DFT results

[LDA] HKMG stack (MoC gate, 1.9 nm HfO2 HK, 0.7 nm SiO2 IL, contact plane containing 4 Ga, O plane containing 3 N): threshold voltage = 0.657 V, log₁₀ J_g = -6.57 A/cm², effective workfunction = 4.86 eV, separation work = 5.31 J m-2